Computed values

An antimony substitutional on tungsten (Sb_W) in tetragonal WSiO4 (#119) (1 in 4) was studied in r²SCAN (remark: doubtful: it includes the strain energy of another functional's geometry), where its substitution energy E_sub equals 1.75 eV.
Li2TiMoO6 (R3) was studied in GW (G0W0 from PBEsol), where its calculated VBM–CBM gap equals 4.05 eV.